Computed values

compound; symmetry; system; method; out-of-plane strain normal to (0001) [%]
In2Bi2Se5; P-3m1; -1.5% biaxial strain in the (0001) plane; r2SCAN+D3(BJ); 2.151